Calculated properties

We ran DFT-r2SCAN on monoclinic BiIn2LaTe3S (Pm, no. 6) and found that its mean bond length at the Te site for 6-fold coordination is 3.381 angstrom and its mean bond length at the S site for 6-fold coordination is 3.058 angstrom.
When orthorhombic CdMg5Te2SSe3 (Pmm2, no. 25) is calculated with DFT-HSE06, the mean bond length at the Te site for 6-fold coordination is 2.907 angstrom.